Computed values

At the r2SCAN level, tetragonal V5Ni4Pd intermetallic (P4/mmm, #123) shows a C11 of 347 GPa, a C12 of 73.1 GPa, a C13 of 154 GPa, a C33 of 334 GPa, a C44 of 130 GPa and a C66 of 29.4 GPa.